{"formula": "C3 Si2 Ta1", "sg": "Imm2", "xc": "rSCAN", "density of electronic states g(E) within roughly 0.2 eV on either side of the Fermi level [states/eV per atom]": 0.347}
{"formula": "Zr2S3Se", "case": "sheet", "xc": "DFT (r2SCAN)", "average in-plane Young's modulus of the sheet [N/m]": 74.96}